First-principles data

clean InN(0001)-2×2 with In adatoms, neutral Sc atom on In's site, 1.30 nm² cell by RPBE//r²SCAN+rVV10 (remark: r2SCAN+rVV10 missed its lab check) → E_seg, L5 → adatom position (negative if favorable) 3.57 eV, segregation energy from the fifth atomic layer to an adatom-bearing site in the top atomic layer (negative if favorable) 0.40 eV, segregation energy from the fifth atomic layer to a threefold top-layer site (negative if favourable) 0.24 eV, seg. energy (5th → 3rd atomic plane, negative if the 3rd is preferred) -0.16 eV